PBE+D3(BJ) predicts that LuCuSSe (space group No. 109) has a calculated direct band gap of 1.609 eV.